K<sub>5</sub>NCl<sub>2</sub> [R-3m, no. 166] | PET-MAD-S 1.6 (machine-learned potential) | lowest optical-branch frequency at the BZ center (negative for an imaginary mode): 59.29 cm⁻¹